Calculated properties

tetragonal AgPd2V (P4/mmm), copper substituting for palladium, on 1 of 16 sublattice sites; HSE; mean density of states in a window of roughly ±0.4 eV centred on EF: 0.588 states/eV per atom